DFT results

With revTPSS, we obtain for lautite (CuAsS) (-1% (001) biaxial strain) a mean density of states in a window of roughly ±0.4 eV centred on EF of 0.086 states/eV per atom.
With PBE, we obtain for cristobalite-type AlPO4 (space group I-4) an elastic constant C33 of 62.64 GPa, an elastic constant C44 of 17.39 GPa, a polycrystalline longitudinal elastic wave velocity vl of 4.905 km/s, a polycrystalline transverse sound velocity of 3.285 km/s and a Debye characteristic temperature from elastic data of 422.9 K. In experiments on AlPO4 (α-quartz type, P3121), the longitudinal speed of sound is 5.29 km/s (298 K, Hill average from single-crystal constants, ultrasonic pulse), the transverse speed of sound is 3.55 km/s (298 K, Hill average from single-crystal constants, ultrasonic pulse) and the Debye temperature is 492.5 K (298 K, from elastic constants, ultrasonic pulse).